{"compound": "C dangling bond (backed by three Si, a C adatom over a second-layer C) near the interface of SiO2 on the polar faces of 4H-SiC", "system": "0.4 Å into the amorphous SiO2 from interface 1, the Si face, (0001), of 4H-SiC against SiO2", "method": "hybrid DFT (HSE06)", "remark": "one site in one model; one charge is only metastable; this method missed its lab check", "ε_vert(-1 → 0) − E_VBM of 4H-SiC [eV]": 2.44, "Franck-Condon relaxation energy in charge state 0 after the vertical transition from -1 [eV]": 0.83, "mass-weighted structural difference between the equilibrium geometries in charge states 0 and -1 [amu^½ Å]": 1.5}